Simulation summary

Task: estimate the PET-OMat-S (machine-learned potential) result for Ca4Ir2PdPtN4 (Fmmm).
Answer: transverse speed of sound in a polycrystal 2.572 km/s and elastic Debye temperature 332.3 K

Task: estimate the DFT (LDA) result for a (1 0 1) slab of Zr2BiO2 (I4/mmm) (3.5 Å film) (remark: doubtful: it includes the strain energy of another functional's geometry).
Answer: surface energy 1.3 J/m2

Task: estimate the DFT-HSE06 result for a neutral Cu interstitial (Cu(i)) in SrCu12 (C2/m) (26-atom cell, Cu-rich) (remark: doubtful: it includes the strain energy of another functional's geometry).
Answer: defect formation energy 2.0 eV

Task: estimate the DFT-PBEsol result for a neutral Cr antisite on the Mo site (CrMo) (site 2 of 2) in Mo2CrRuN4 (P3m1) (32-atom cell).
Answer: density of states within about 0.4 eV of the Fermi level 0.643 states/eV per atom

Q: What does DFT-PBEsol give for RhCo3Ni2 (P3m1)?
A: The net moment is 1.1 μB/atom.

Q: What does MACE-MPA-0 (machine-learned potential) give for a (1 1 0) slab of Hf2FeIn (P4/mmm) (4.3 Å film)?
A: The surface energy is 1.4 J/m2.

Task: estimate the rVV10 result for a nanosheet of RhPCl2 (P3m1) (1 layer).
Answer: energy of formation -0.8 eV/atom

Q: What does DFT-PBEsol give for a neutral Ca vacancy (VCa) (next to 7 Ag, 1 Bi and 6 Ca) in Ca4Ag3Bi (R-3m) (32-atom cell, from the pure elements)?
A: The defect formation energy is 1.8 eV.

Q: What does BEEF-vdW give for Cl substituting for S in BaCoSO (P21/m) (1 in 8) (remark: doubtful: it includes the strain energy of another functional's geometry)?
A: The substitution energy is 0.1 eV.

Q: What does DFT (LDA) give for a (10-10) slab of Ti3Ir2Ge3 (P-62m) (18.3 Å film) (remark: doubtful: it includes the strain energy of another functional's geometry)?
A: The surface energy is 2.3 J/m2.

Task: estimate the DFT-r2SCAN result for Mg substituting for In in In2Ga2AlAs5 (I-4m2) (1 in 6).
Answer: substitution energy 0.2 eV

Task: estimate the DFT-r2SCAN result for Co substituting for Sn in α-SnO (P4/nmm) (1 in 16).
Answer: density of states within about 0.4 eV of the Fermi level 0.034 states/eV per atom, spin polarisation near the Fermi level -29.86 %, net spin moment of the cell 3 μB and largest spin moment on one atom 2.528 μB

Q: What does DFT-r2SCAN give for a neutral Pt vacancy (VPt) (next to 12 Pt) in Pt7Sn (Fm-3m) (32-atom cell, Pt-rich) (remark: doubtful)?
A: The defect formation energy is 1.1 eV.

Task: estimate the MACE-MPA-0 (machine-learned potential) result for a Na dopant on an Al site (NaAl) in CuAl2O4 (I41/amd) (1 in 8).
Answer: substitution energy 6.2 eV

Q: What does DFT-r2SCAN give for Ca2Pd9Sb4 (P-3m1)?
A: The density of states within about 0.4 eV of the Fermi level is 0.451 states/eV per atom.

Q: What does r2SCAN+SOC give for the (11-20) surface of SrMg2Pt (R3m) (6.9 Å film)?
A: The density of states within about 0.2 eV of the Fermi level is 0.490 states/eV per atom.

Task: estimate the DFT-HSE06 result for Hf2Ta2C3 (C2/m).
Answer: density of states within about 0.2 eV of the Fermi level 0.243 states/eV per atom

Task: estimate the DFT-r2SCAN result for a neutral O vacancy (VO) in Zr6N2O (Pnnm) (36-atom cell, from the pure elements).
Answer: defect formation energy 5.7 eV

Q: What does DFT (LDA) give for KVS2O8 (R-3)?
A: The theoretical widest gap near the Fermi level is 2.293 eV and the theoretical gap between filled and empty levels is 0.000 eV.

Task: estimate the WC result for an As dopant on a Si site (AsSi) (next to 3 Ni and 6 Ta) in TaNiSi (P-62m) (16.7% As).
Answer: density of states within about 0.4 eV of the Fermi level 0.705 states/eV per atom

Q: What does DFT-HSE06 give for a Ti dopant on a Ta site (TiTa) (next to 8 Ta) in Ta8Pt (Fmmm) (1 in 32)?
A: The density of states within about 0.4 eV of the Fermi level is 0.704 states/eV per atom.

Task: estimate the DFT-HSE06 result for a (0 1 0) slab of CuSbSe (Pnma) (8.2 Å film).
Answer: theoretical band gap 0.0 eV

Task: estimate the PET-MAD-S 1.6 (machine-learned potential) result for V3Cu (Cmmm).
Answer: lowest optical phonon at the zone centre (negative if imaginary) 81.06 cm⁻¹

Q: What does DFT-HSE06 give for an In dopant on a Zn site (InZn) in chalcopyrite ZnSiAs2 (1 in 8) (remark: doubtful: it includes the strain energy of another functional's geometry)?
A: The substitution energy is 1.6 eV.